DFT results

DFT (PBEsol) gives the band of the bend of SiH bonded to two Cl and Si (the higher in wavenumber of 2 such; one mode per cell) at the reacting site after the step SiH2Cl2(g) → SiHCl2* + H* (at two bonded surface atoms (bare Si and bare Si)) on Si(110) with adsorbed H covering the rest of the surface (cell area 1.3 nm²) (remark: the product may have lower forms) a band position (harmonic approximation) of 734 cm^-1.
HSE06 at r²SCAN's lattice gives a complex of Ge on the Si site and C on the Si site (GeSi–CSi) in quartz (silica) [P3₂21] (charge 0, C1 symmetry, local vibrational mode: the 3rd highest of 5, in a phonon gap) (remark: its lab check passed, but had no case like this) a harmonic wavenumber ν̃ of 1011 cm^-1.